Computed values

When Cd(Na) (site 1 of 2) in Na2LiIrCl6 in R3 (substitution level 1/8) is calculated with mBEEF, the net spin magnetisation per cell is 0.995 μ_B and the max. atomic spin moment m_s is 0.203 μ_B. When Mo(Se) in trigonal Se (5.56% Mo-doped) is calculated with BEEF-vdW, the net spin magnetisation per cell is 1.995 μ_B and the max. atomic spin moment m_s is 1.341 μ_B. When In(Cr) in L12 CrPt3 (substitution level 1/8) is calculated with LDA (VWN) (remark: doubtful), the net spin magnetisation per cell is 17.94 μ_B. We ran rVV10 on Ge(In) in InAlSe3 in Cc (substitution level 1/6) (remark: doubtful) and found that its net spin magnetisation per cell is 0.420 μ_B and its max. atomic spin moment m_s is 0.059 μ_B. We ran r2SCAN on a neutral Sc vacancy (site 4 of 4) in YSc4AlN6 in Cm (24-atom cell) (remark: doubtful: the moment doesn't fit the electron count, so bands are partly filled on this k-mesh) and found that its net spin magnetisation per cell is 2.428 μ_B and its max. atomic spin moment m_s is 0.527 μ_B. We ran PBEsol on Mn(Ca) in fluorite CaF2 (substitution level 1/8) and found that its net spin magnetisation per cell is 5 μ_B and its max. atomic spin moment m_s is 4.512 μ_B. We ran r2SCAN+rVV10 on Ge substituting for Al in CaAl2B2O7 in R32 (1 in 8) and found that its net spin magnetisation per cell is 1 μ_B and its max. atomic spin moment m_s is 0.169 μ_B. We ran r2SCAN on Ga(Si) in CuInSiO4 in Imma (substitution level 1/6) and found that its net spin magnetisation per cell is 1 μ_B and its max. atomic spin moment m_s is 0.305 μ_B.